{"compound": "second transition state in the aqueous cleavage of the Si-Si bond of SiH2-SiH2 in the ring SiH2(SiH2)5 (a cluster model of amorphous silicon) by OH⁻", "system": "3 further explicit waters, etchant at 1 mol/L, associative path; at this point: Si-Si breaks", "method": "ωB97M-V/SMD//B3LYP-D4", "WBI of the Si–Si bond to the leaving group": 0.73, "charge of the central Si in Knizia's intrinsic atomic orbital scheme [e]": 0.56, "q_IAO(leaving Si) [e]": 0.02}
{"compound": "second intermediate in the aqueous oxidation of the Si-Si bond of SiH2(OH)-SiH2CH3 (a cluster model of carbon-doped silicon) by peracetic acid", "system": "3 further explicit waters, etchant at 1 mol/L, multistep oxidation; at this point: adduct", "method": "ωB97M-V/SMD//B3LYP-D4", "WBI of the Si–Si bond to the leaving group": 0.96, "charge of the central Si in Knizia's intrinsic atomic orbital scheme [e]": 0.78, "q_IAO(leaving Si) [e]": 0.59}
{"compound": "intermediate in the aqueous oxidation of the Si-Si bond of SiH2(OH)-SiH2BH3⁻ (a cluster model of boron-doped silicon) by peracetic acid", "system": "3 further explicit waters, etchant at 1 mol/L, multistep oxidation; at this point: adduct", "method": "ωB97M-V/SMD//B3LYP-D4", "WBI of the Si–Si bond to the leaving group": 0.95, "charge of the central Si in Knizia's intrinsic atomic orbital scheme [e]": 0.75, "q_IAO(leaving Si) [e]": 0.33}
{"compound": "first transition state in the aqueous cleavage of the Si-Si bond of SiF-Si at a corner of a ten-atom cage cut from silicon and capped with H, as on a (111) face (a cluster model of silicon) by OH⁻", "system": "3 further explicit waters, etchant at 1 mol/L, associative path; at this point: Si-O forms", "method": "ωB97M-V/SMD//B3LYP-D4", "WBI of the Si–Si bond to the leaving group": 0.96, "charge of the central Si in Knizia's intrinsic atomic orbital scheme [e]": 0.61, "q_IAO(leaving Si) [e]": 0.21, "Si-O Wiberg bond order (forming bond)": 0.06}
{"compound": "second transition state in the aqueous oxidation of the Si-Si bond of SiH(SiH3)2-SiH3 (a cluster model of silicon) by H2O2 with F⁻", "system": "3 further explicit waters, etchant at 1 mol/L, its parts already together, multistep oxidation; at this point: Si-O forms, Si-Si breaks, O-O breaks and H transfer", "method": "ωB97M-V/SMD//B3LYP-D4", "WBI of the Si–Si bond to the leaving group": 0.66, "charge of the central Si in Knizia's intrinsic atomic orbital scheme [e]": -0.02, "q_IAO(leaving Si) [e]": 0.69, "Si-O Wiberg bond order (forming bond)": 0.18}
{"compound": "first intermediate in the aqueous cleavage of the Si-Si bond of SiF3-Si(SiH3)3 (a cluster model of silicon) by OH⁻", "system": "3 further explicit waters, etchant at 1 mol/L, associative path; at this point: adduct", "method": "ωB97M-V/SMD//B3LYP-D4", "WBI of the Si–Si bond to the leaving group": 0.82, "charge of the central Si in Knizia's intrinsic atomic orbital scheme [e]": 1.70, "q_IAO(leaving Si) [e]": -0.29, "new-bond Si–O Wiberg index": 0.71}
{"compound": "intermediate in the aqueous cleavage of the Si-Si bond of Si(SiH3)2(OH)-SiH3 (a cluster model of silicon) by HF2⁻", "system": "no further explicit waters, etchant at 1 mol/L, associative path; at this point: adduct", "method": "ωB97M-V/SMD//B3LYP-D4", "WBI of the Si–Si bond to the leaving group": 0.95, "charge of the central Si in Knizia's intrinsic atomic orbital scheme [e]": 0.60, "q_IAO(leaving Si) [e]": 0.36, "new-bond Si–F Wiberg index": 0.40}
{"compound": "aqueous species SiH₂(OH)–Si(OH)₃", "system": "reactant state, dash marks the bond to be attacked", "method": "ωB97M-V/SMD//B3LYP-D4", "WBI of the Si–Si bond to the leaving group": 0.88, "charge of the central Si in Knizia's intrinsic atomic orbital scheme [e]": 0.78, "q_IAO(leaving Si) [e]": 1.54, "E(HOMO) [eV]": -10.023, "energy of the lowest unoccupied molecular orbital (which may be diffuse) [eV]": 0.666}
{"compound": "the second transition state in the aqueous cleavage of the Si-Si bond of Si(OH)-Si across the dimer of a nine-atom cage cut from Si(100) and capped with H (a cluster model of silicon) by HF2⁻", "system": "3 further explicit waters, etchant at 1 mol/L, associative path; at this point: Si-Si breaks", "method": "ωB97M-V/SMD//B3LYP-D4", "WBI of the Si–Si bond to the leaving group": 0.26, "charge of the central Si in Knizia's intrinsic atomic orbital scheme [e]": 1.03, "q_IAO(leaving Si) [e]": -0.38}
{"compound": "intermediate in the aqueous cleavage of the Si-Si bond of Si(SiH3)F2-SiH3 (a cluster model of silicon) by OH⁻ with N(CH3)4⁺", "system": "3 further explicit waters, etchant at 1 mol/L, its parts already together, associative path; at this point: adduct", "method": "ωB97M-V/SMD//B3LYP-D4", "WBI of the Si–Si bond to the leaving group": 0.90, "charge of the central Si in Knizia's intrinsic atomic orbital scheme [e]": 1.19, "q_IAO(leaving Si) [e]": 0.27, "new-bond Si–O Wiberg index": 0.73}
{"compound": "first transition state in the aqueous cleavage of the Si-Si bond of Si(OH)3-SiH3 (a cluster model of silicon) by HO2⁻ (keeping its O-O bond)", "system": "3 further explicit waters, etchant at 1 mol/L, associative path; at this point: Si-O forms", "method": "ωB97M-V/SMD//B3LYP-D4", "WBI of the Si–Si bond to the leaving group": 0.89, "charge of the central Si in Knizia's intrinsic atomic orbital scheme [e]": 1.53, "q_IAO(leaving Si) [e]": 0.29, "Si-O Wiberg bond order (forming bond)": 0.18}
{"compound": "first transition state in the aqueous cleavage of the Si-Si bond of SiH(OSiH3)2-SiH3 (a cluster model of silicon's native oxide) by water", "system": "3 further explicit waters, in pure water, associative path; at this point: Si-O forms and 2 H transfers", "method": "ωB97M-V/SMD//B3LYP-D4", "WBI of the Si–Si bond to the leaving group": 0.90, "charge of the central Si in Knizia's intrinsic atomic orbital scheme [e]": 1.22, "q_IAO(leaving Si) [e]": 0.29, "Si-O Wiberg bond order (forming bond)": 0.51}
{"compound": "second transition state in the aqueous oxidation of the Si-Si bond of SiH2(OH)-SiH(SiH3)2 (a cluster model of silicon) by HO2⁻", "system": "3 further explicit waters, etchant at 1 mol/L, multistep oxidation; at this point: Si-O forms, Si-Si breaks, O-O breaks and H transfer", "method": "ωB97M-V/SMD//B3LYP-D4", "WBI of the Si–Si bond to the leaving group": 0.64, "charge of the central Si in Knizia's intrinsic atomic orbital scheme [e]": 1.07, "q_IAO(leaving Si) [e]": -0.07}
{"compound": "first intermediate in the aqueous oxidation of the Si-Si bond of SiH2(OH)-SiH2OH (a cluster model of silicon) by H2O2", "system": "3 further explicit waters, etchant at 1 mol/L, multistep oxidation; at this point: adduct", "method": "ωB97M-V/SMD//B3LYP-D4", "WBI of the Si–Si bond to the leaving group": 0.90, "charge of the central Si in Knizia's intrinsic atomic orbital scheme [e]": 0.88, "q_IAO(leaving Si) [e]": 0.70}
{"compound": "the first intermediate in the aqueous cleavage of the Si-Si bond of SiH2(OH)-Si(OH)3 (a cluster model of silicon) by F⁻", "system": "3 further explicit waters, etchant at 1 mol/L, associative path; at this point: adduct", "method": "ωB97M-V/SMD//B3LYP-D4", "WBI of the Si–Si bond to the leaving group": 0.86, "charge of the central Si in Knizia's intrinsic atomic orbital scheme [e]": 0.75, "q_IAO(leaving Si) [e]": 1.49, "new-bond Si–F Wiberg index": 0.23}
{"compound": "first transition state in the aqueous oxidation of the Si-Si bond of Si(SiH3)(OH)F-SiH3 (a cluster model of silicon) by H2O2", "system": "3 further explicit waters, etchant at 1 mol/L, multistep oxidation; at this point: Si-O forms and H transfer", "method": "ωB97M-V/SMD//B3LYP-D4", "WBI of the Si–Si bond to the leaving group": 0.91, "charge of the central Si in Knizia's intrinsic atomic orbital scheme [e]": 1.10, "q_IAO(leaving Si) [e]": 0.32, "Si-O Wiberg bond order (forming bond)": 0.35}
{"compound": "the first transition state in the aqueous cleavage of the Si-Si bond of SiH2(OH)-SiH2F (a cluster model of silicon) by OH⁻", "system": "3 further explicit waters, etchant at 1 mol/L, associative path; at this point: Si-O forms and H transfer", "method": "ωB97M-V/SMD//B3LYP-D4", "WBI of the Si–Si bond to the leaving group": 0.93, "charge of the central Si in Knizia's intrinsic atomic orbital scheme [e]": 0.85, "q_IAO(leaving Si) [e]": 0.86, "Si-O Wiberg bond order (forming bond)": 0.13}
{"compound": "first intermediate in the aqueous cleavage of the Si-Si bond of SiH(GeH3)2-SiH3 (a cluster model of SiGe) by OH⁻", "system": "3 further explicit waters, etchant at 1 mol/L, associative path; at this point: adduct", "method": "ωB97M-V/SMD//B3LYP-D4", "WBI of the Si–Si bond to the leaving group": 0.98, "charge of the central Si in Knizia's intrinsic atomic orbital scheme [e]": 0.55, "q_IAO(leaving Si) [e]": 0.35, "new-bond Si–O Wiberg index": 0.51}
{"compound": "second transition state in the aqueous cleavage of the Si-Si bond of SiH(OH)-SiH2 in the ring SiH(OH)(SiH2)4 (a cluster model of amorphous silicon) by HF", "system": "3 further explicit waters, etchant at 1 mol/L, associative path; at this point: Si-Si breaks", "method": "ωB97M-V/SMD//B3LYP-D4", "WBI of the Si–Si bond to the leaving group": 0.13, "charge of the central Si in Knizia's intrinsic atomic orbital scheme [e]": 1.23, "q_IAO(leaving Si) [e]": -0.33}
{"compound": "second transition state in the aqueous cleavage of the Si-Si bond of SiHF-Si on an edge of a ten-atom cage cut from silicon and capped with H, as on a (100) face (a cluster model of silicon) by HF2⁻", "system": "3 further explicit waters, etchant at 1 mol/L, associative path; at this point: Si-F forms, Si-Si breaks and 2 H transfers", "method": "ωB97M-V/SMD//B3LYP-D4", "WBI of the Si–Si bond to the leaving group": 0.04, "charge of the central Si in Knizia's intrinsic atomic orbital scheme [e]": 1.32, "q_IAO(leaving Si) [e]": -0.40, "Si-F Wiberg bond order (forming bond)": 0.15}
{"compound": "second transition state in the aqueous oxidation of the Si-Si bond of SiH(OH)-SiH2 in the ring SiH(OH)(SiH2)3 (a cluster model of amorphous silicon) by HO2⁻", "system": "3 further explicit waters, etchant at 1 mol/L, multistep oxidation; at this point: Si-O forms, Si-Si breaks, O-O breaks and H transfer", "method": "ωB97M-V/SMD//B3LYP-D4", "WBI of the Si–Si bond to the leaving group": 0.63, "charge of the central Si in Knizia's intrinsic atomic orbital scheme [e]": 0.94, "q_IAO(leaving Si) [e]": 0.07}
{"compound": "first intermediate in the aqueous cleavage of the Si-Si bond of SiF-Si at a corner of a ten-atom cage cut from silicon and capped with H, as on a (111) face (a cluster model of silicon) by HF", "system": "3 further explicit waters, etchant at 1 mol/L, associative path; at this point: adduct", "method": "ωB97M-V/SMD//B3LYP-D4", "WBI of the Si–Si bond to the leaving group": 0.78, "charge of the central Si in Knizia's intrinsic atomic orbital scheme [e]": 0.84, "q_IAO(leaving Si) [e]": 0.05}
{"compound": "first intermediate in the aqueous cleavage of the Si-Si bond of SiH2(OH)-Si(SiH3)2GeH3 (a cluster model of SiGe) by HF", "system": "3 further explicit waters, etchant at 1 mol/L, associative path; at this point: adduct", "method": "ωB97M-V/SMD//B3LYP-D4", "WBI of the Si–Si bond to the leaving group": 0.89, "charge of the central Si in Knizia's intrinsic atomic orbital scheme [e]": 1.01, "q_IAO(leaving Si) [e]": -0.19, "new-bond Si–F Wiberg index": 0.36}
{"compound": "first intermediate in the aqueous cleavage of the Si-Si bond of Si(SiH3)F2-SiH3 (a cluster model of silicon) by NH3", "system": "3 further explicit waters, etchant at 1 mol/L, associative path; at this point: adduct", "method": "ωB97M-V/SMD//B3LYP-D4", "WBI of the Si–Si bond to the leaving group": 0.85, "charge of the central Si in Knizia's intrinsic atomic orbital scheme [e]": 1.20, "q_IAO(leaving Si) [e]": 0.24}
{"compound": "the second transition state in the aqueous oxidation of the Si-Si bond of SiH2(SiH3)-SiH3 (a cluster model of silicon) by H2O2", "system": "3 further explicit waters, etchant at 1 mol/L, multistep oxidation; at this point: Si-O forms, Si-Si breaks, O-O breaks and H transfer", "method": "ωB97M-V/SMD//B3LYP-D4", "WBI of the Si–Si bond to the leaving group": 0.74, "charge of the central Si in Knizia's intrinsic atomic orbital scheme [e]": 0.16, "q_IAO(leaving Si) [e]": 0.65, "Si-O Wiberg bond order (forming bond)": 0.16}
{"compound": "the first intermediate in the aqueous cleavage of the Si-Si bond of Si(OSiH3)2(SiH3)-SiH3 (a cluster model of silicon under its native oxide) by HF2⁻", "system": "3 further explicit waters, etchant at 1 mol/L, associative path; at this point: adduct", "method": "ωB97M-V/SMD//B3LYP-D4", "WBI of the Si–Si bond to the leaving group": 0.91, "charge of the central Si in Knizia's intrinsic atomic orbital scheme [e]": 1.11, "q_IAO(leaving Si) [e]": 0.31, "new-bond Si–F Wiberg index": 0.36}
{"compound": "the second transition state in the aqueous oxidation of the Si-Si bond of SiH2(OH)-SiH2BH3⁻ (a cluster model of boron-doped silicon) by peracetic acid", "system": "3 further explicit waters, etchant at 1 mol/L, multistep oxidation; at this point: 2 Si-O bonds form, Si-Si breaks and O-O breaks", "method": "ωB97M-V/SMD//B3LYP-D4", "WBI of the Si–Si bond to the leaving group": 0.75, "charge of the central Si in Knizia's intrinsic atomic orbital scheme [e]": 0.87, "q_IAO(leaving Si) [e]": 0.38, "Si-O Wiberg bond order (forming bond)": 0.07}
{"compound": "first transition state in the aqueous cleavage of the Si-Si bond of Si(OH)3-SiH2BH3⁻ (a cluster model of boron-doped silicon) by F⁻", "system": "3 further explicit waters, etchant at 1 mol/L, associative path; at this point: Si-F forms", "method": "ωB97M-V/SMD//B3LYP-D4", "remark": "continuum solvation is poor at so high a charge", "WBI of the Si–Si bond to the leaving group": 0.90, "charge of the central Si in Knizia's intrinsic atomic orbital scheme [e]": 1.49, "q_IAO(leaving Si) [e]": 0.24, "Si-F Wiberg bond order (forming bond)": 0.20}
{"compound": "second transition state in the aqueous oxidation of the Si-Si bond of Si(SiH3)(CH3)(OH)-SiH3 (a cluster model of silicon with carbon) by H2O2", "system": "3 further explicit waters, etchant at 1 mol/L, multistep oxidation; at this point: Si-O forms, Si-Si breaks, O-O breaks and 2 H transfers", "method": "ωB97M-V/SMD//B3LYP-D4", "WBI of the Si–Si bond to the leaving group": 0.73, "charge of the central Si in Knizia's intrinsic atomic orbital scheme [e]": 1.13, "q_IAO(leaving Si) [e]": 0.29}
{"compound": "the first transition state in the aqueous oxidation of the Si-Si bond of Si(SiH3)2(OH)-SiH3 (a cluster model of silicon) by HO2⁻", "system": "2 further explicit waters, etchant at 1 mol/L, multistep oxidation; at this point: Si-O forms", "method": "ωB97M-V/SMD//B3LYP-D4", "WBI of the Si–Si bond to the leaving group": 0.93, "charge of the central Si in Knizia's intrinsic atomic orbital scheme [e]": 0.61, "q_IAO(leaving Si) [e]": 0.33, "Si-O Wiberg bond order (forming bond)": 0.18}
{"compound": "first transition state in the aqueous oxidation of the Si-Si bond of Si(OH)3-SiH3 (a cluster model of silicon) by peracetic acid", "system": "3 further explicit waters, etchant at 1 mol/L, multistep oxidation; at this point: Si-O forms", "method": "ωB97M-V/SMD//B3LYP-D4", "WBI of the Si–Si bond to the leaving group": 0.90, "charge of the central Si in Knizia's intrinsic atomic orbital scheme [e]": 1.51, "q_IAO(leaving Si) [e]": 0.31, "Si-O Wiberg bond order (forming bond)": 0.19}
{"compound": "second transition state in the aqueous oxidation of the Si-Si bond of SiH2(OH)-Si(SiH3)3 (a cluster model of silicon) by peracetic acid", "system": "3 further explicit waters, etchant at 1 mol/L, multistep oxidation; at this point: Si-O forms, Si-Si breaks and O-O breaks", "method": "ωB97M-V/SMD//B3LYP-D4", "WBI of the Si–Si bond to the leaving group": 0.74, "charge of the central Si in Knizia's intrinsic atomic orbital scheme [e]": 1.02, "q_IAO(leaving Si) [e]": -0.23}